Simulation summary

[DFT-r2SCAN] FrCsIn2S4 (C2): mean nearest-neighbour (NN) distance of cesium for a coordination number of 6 = 3.755 Å
[DFT-r2SCAN] InCsI2 (C2/c): mean nearest-neighbour (NN) distance of cesium for a coordination number of 6 = 3.838 Å